Computed values

[DFT-PBEsol] Au5In5Sn2Bi3 in #160: elastic stiffness coefficient c33 = 81.73 GPa, elastic stiffness coefficient c44 = 12.00 GPa, Poisson's ratio (Voigt–Reuss–Hill average) = 0.436
[DFT-r2SCAN] Mg2LaPrPt2In6 in #25 (remark: doubtful: it includes the strain energy of another functional's geometry): E_mix (ref. MgLaPtIn3 and MgPrPtIn3, both Pmma) = -2.085 meV atom⁻¹